DFT results

formula & space group & case & theory & computed band gap E_g [eV] \\
\hline
BaAgSn & P4/nmm, No. 129 & (100) surface, 7.3 Å thick film & DFT-HSE06 & 0.00 \\